Computed values

formula; space group; functional; result
tetragonal Li2CaI4; I-4, no. 82; HSE06; calculated Eg^dir 5.18 eV
hexagonal LiZr5Ga3; P63/mcm, no. 193; r²SCAN; formation enthalpy -0.48 eV atom⁻¹
NiSbO4; Cmmm; r²SCAN; volume 10.4 Å³ per atom
LiV3Zn2B4; Pmmm; r²SCAN; "shear modulus μ 122 GPa; modulus of elasticity in tension 278 GPa"